First-principles data

| crystal | functional | remark | d-band center of surface-layer Rh relative to the Fermi level [eV] |
|---|---|---|---|
| Rh(2 ML)/Cu(111) (pseudomorphic) | r2SCAN+rVV10 | the slab's magnetism may be an artefact; the added element's arrangement is assumed | -2.21 |